First-principles data

DFT (LDA) gives the (11-20) Ge2SiC surface (space group R3m) (film 3.5 angstroms in thickness) a mean nearest-neighbour (NN) spacing of 1.978 Å, a z_max − z_min of the slab's atomic positions of 2.812 Å and a min. internuclear distance of 1.843 Å. AM05+U predicts that VTaO4 (space group Pmn2_1) has a mean density of states in a window of roughly ±0.4 eV centred on E_F of 0.230 states/eV per atom, a spin polarization near E_F of 58.26 % and a maximum local spin moment of 1.869 μ_B.